Calculated properties

Formula & Space group & System & Functional & Remark & Surface formation energy [J/m²] \\
\hline
CaRh2GaGe & I4mm & (100) facet, 10.4 Å film & WC & doubtful: it includes the strain energy of another functional's geometry & 1.6 \\